First-principles data

## ZrVO4 (P2/c)
r²SCAN+U results
density: 5.48 g/cm³
energy above competing phases: 5 meV/atom

## Zr8C7 (Fm-3m)
r2SCAN results
density: 6.47 g/cm³
energy above competing phases: 26 meV/atom
cohesive energy: 7.54 eV/atom
states at Fermi level: 0.10 per eV per atom

## Cs3CdTe3 (C2/m)
r²SCAN+rVV10 results
density: 4.84 g/cm³
energy above competing phases: 47 meV/atom
cohesive energy: 2.64 eV/atom

## TlAs3O8 (P-3)
r2SCAN results
density: 5.26 g/cm³
energy above competing phases: 13 meV/atom
cohesive energy: 4.01 eV/atom

## Ba24AlV7O40 (I-4m2)
r²SCAN+U results
density: 5.72 g/cm³
energy above competing phases: -3 meV/atom

## Ni4Ga3Si (R3)
r2SCAN results
density: 8.22 g/cm³
energy above competing phases: 36 meV/atom
cohesive energy: 4.40 eV/atom
states at Fermi level: 0.24 per eV per atom

## Ir3Se8 (R-3)
r2SCAN results
density: 9.21 g/cm³
energy above competing phases: -14 meV/atom
cohesive energy: 4.14 eV/atom
states at Fermi level: 0.38 per eV per atom

## Heusler YbAu2In
r²SCAN+rVV10 results
density: 13.82 g/cm³
energy above competing phases: 3 meV/atom
cohesive energy: 3.85 eV/atom
states at Fermi level: 0.69 per eV per atom